According to rigid-ion Morse (force field), BaSr₂Ti₃O₉ in Cmmm, no. 65 (-1% biaxial strain parallel to (001)) has a strain energy per atom of 1.894 meV per atom and an average in-plane stress (tensile positive) of -2.513 GPa.